YbAl$_{2}$Ge$_{2}$ in P-3m1, trigonal | r²SCAN (remark: doubtful) | DOS within ~0.2 eV of E$_{F}$: 1.744 states/eV per atom
PtSi2 in Pnnm, Ir substituting for Pt, 1 in 8 | HSE | substitution energy: -0.1 eV
Ir$_{2}$Rh$_{3}$Co$_{5}$ in P3m1, trigonal, Fe$_\text{Co}$ defect (site 3 of 5), dopant: Fe, 6.67% | GGA-PBEsol | DOS within ~0.4 eV of E$_{F}$: 1.240 states/eV per atom | near-E$_{F}$ spin polarization: -7.75 % | M$_{tot}$ per cell: 26.25 μ_B | maximum local spin moment: 2.592 μ_B
Pt5ZnAs in P4/mmm, neutral Pt interstitial, 28-atom cell, from the pure elements | SevenNet-l3i5 (machine-learned potential) | formation enthalpy: 1.9 eV
Cs$_{2}$MnF$_{5}$ in P4/mmm, tetragonal, Co$_\text{Mn}$ defect, 1-in-4 replacement | r²SCAN (remark: not the ground state; doubtful: the moment doesn't fit the electron count, so bands are partly filled on this k-mesh) | M$_{tot}$ per cell: 14.76 μ_B | maximum local spin moment: 3.329 μ_B
TiIrGe in P6$_{3}$/mmc, hexagonal, Zr$_\text{Ti}$ defect, 1-in-12 replacement | GGA-PBEsol | substitution energy: 0.0 eV
Hf2WTiO8 in Immm, (010) surface, 10.0 Å film | HSE | calculated E$_{gap}$: 0.0 eV
CuSO$_{4}$ (copper sulfate), nanosheet | r²SCAN | conduction band minimum below the vacuum level: 6.5 eV